DFT results

Formula, Space group, System, Functional, Remark, Result
triclinic Ag₄Hg₃Sn₂Se₉, P1, n-type conduction, r²SCAN + spin-orbit coupling, "The undoped crystal's own electrons and holes change the coefficient by 10 μV/K or more up to 10¹⁸ per cm³ at 900 K, and the second set's often at heavier doping and lower temperature too. Those values hang on the gap, and on giving electrons and holes the same relaxation time. r2SCAN usually makes a gap too narrow. HSE06 gives these bands a gap of 0.95 eV", "S (600 K, doping 1e+18 cm⁻³) -341 μV/K; S (600 K, doping 1e+19 cm⁻³) -168 μV/K; S (600 K, doping 1e+20 cm⁻³) -57 μV/K"
chalcopyrite AgGaTe₂, -, n-type conduction, HSE06 + spin-orbit coupling, -, "S (600 K, doping 1e+18 cm⁻³) -294 μV/K; S (600 K, doping 1e+19 cm⁻³) -126 μV/K; S (600 K, doping 1e+20 cm⁻³) -66 μV/K"
beta-BiTaO₄, -, hole-type charge carriers, r²SCAN + spin-orbit coupling, -, "S (600 K, doping 1e+18 cm⁻³) 666 μV/K; S (600 K, doping 1e+19 cm⁻³) 468 μV/K; S (600 K, doping 1e+20 cm⁻³) 272 μV/K; S (600 K, doping 1e+21 cm⁻³) 96 μV/K"
Sr3Se2S, Immm, electrons, HSE06 + spin-orbit coupling, -, "S (600 K, doping 1e+18 cm⁻³) -578 μV/K; S (600 K, doping 1e+19 cm⁻³) -381 μV/K; S (600 K, doping 1e+20 cm⁻³) -192 μV/K; S (600 K, doping 1e+21 cm⁻³) -58 μV/K"
bertrandite Be₄Si₂O₇(OH)₂, -, n-type conduction, r²SCAN + spin-orbit coupling, -, "S (600 K, doping 1e+18 cm⁻³) -500 μV/K; S (600 K, doping 1e+19 cm⁻³) -305 μV/K; S (600 K, doping 1e+20 cm⁻³) -129 μV/K"
tetragonal CaRh₂Ge₂, I4/mmm, hole-type charge carriers, r²SCAN + spin-orbit coupling, "The undoped crystal's own electrons and holes change the coefficient by 10 μV/K or more up to 10²¹ per cm³ at 300 K, up to 10²¹ at 600 K and up to 10²¹ at 900 K, and the second set's often at heavier doping and lower temperature too. Those values hang on the overlap, and on giving electrons and holes the same relaxation time. HSE06 gives these bands no gap", "S (600 K, doping 1e+18 cm⁻³) 1 μV/K; S (600 K, doping 1e+19 cm⁻³) 1 μV/K; S (600 K, doping 1e+20 cm⁻³) 1 μV/K; S (600 K, doping 1e+21 cm⁻³) 0 μV/K"
trigonal CaCd₂P₂, P3̄m1, n-type conduction, HSE06 + spin-orbit coupling, -, "S (600 K, doping 1e+18 cm⁻³) -371 μV/K; S (600 K, doping 1e+19 cm⁻³) -205 μV/K; S (600 K, doping 1e+20 cm⁻³) -158 μV/K; S (600 K, doping 1e+21 cm⁻³) -85 μV/K"
monoclinic ScSe₂, C2/m, hole-type charge carriers, r²SCAN + spin-orbit coupling, "The undoped crystal's own electrons and holes change the coefficient by 10 μV/K or more up to 10¹⁹ per cm³ at 600 K and up to 10¹⁹ at 900 K, and the second set's often at heavier doping and lower temperature too. Those values hang on the gap, and on giving electrons and holes the same relaxation time. r2SCAN usually makes a gap too narrow. HSE06 gives these bands a gap of 0.87 eV", "S (600 K, doping 1e+18 cm⁻³) 179 μV/K; S (600 K, doping 1e+19 cm⁻³) 329 μV/K; S (600 K, doping 1e+20 cm⁻³) 168 μV/K; S (600 K, doping 1e+21 cm⁻³) 77 μV/K"
tetragonal ZrTi₂Ni₄Sb₄, I4̄2m, n-type conduction, r²SCAN + spin-orbit coupling, "The undoped crystal's own electrons and holes change the coefficient by 10 μV/K or more up to 10¹⁸ per cm³ at 600 K and up to 10¹⁹ at 900 K, and the second set's often at heavier doping and lower temperature too. Those values hang on the gap, and on giving electrons and holes the same relaxation time. HSE06 gives these bands a gap of 0.92 eV", "S (600 K, doping 1e+18 cm⁻³) -645 μV/K; S (600 K, doping 1e+19 cm⁻³) -494 μV/K; S (600 K, doping 1e+20 cm⁻³) -299 μV/K; S (600 K, doping 1e+21 cm⁻³) -125 μV/K"
rhombohedral CdAl₄Sb₄S, R3m, hole-type charge carriers, r²SCAN + spin-orbit coupling, "The undoped crystal's own electrons and holes change the coefficient by 10 μV/K or more up to 10¹⁸ per cm³ at 900 K, and the second set's often at heavier doping and lower temperature too. Those values hang on the gap, and on giving electrons and holes the same relaxation time. r2SCAN usually makes a gap too narrow. HSE06 gives these bands a gap of 1.14 eV", "S (600 K, doping 1e+18 cm⁻³) 449 μV/K; S (600 K, doping 1e+19 cm⁻³) 255 μV/K; S (600 K, doping 1e+20 cm⁻³) 106 μV/K; S (600 K, doping 1e+21 cm⁻³) 49 μV/K"
orthorhombic Li₃BS₃, Pnma, hole-type charge carriers, r²SCAN + spin-orbit coupling, -, "S (600 K, doping 1e+18 cm⁻³) 748 μV/K; S (600 K, doping 1e+19 cm⁻³) 550 μV/K; S (600 K, doping 1e+20 cm⁻³) 353 μV/K; S (600 K, doping 1e+21 cm⁻³) 165 μV/K"
monoclinic ordered CuAlSe₁.₅S₀.₅, C2, hole-type charge carriers, r²SCAN + spin-orbit coupling, -, "S (600 K, doping 1e+18 cm⁻³) 664 μV/K; S (600 K, doping 1e+19 cm⁻³) 467 μV/K; S (600 K, doping 1e+20 cm⁻³) 283 μV/K; S (600 K, doping 1e+21 cm⁻³) 150 μV/K"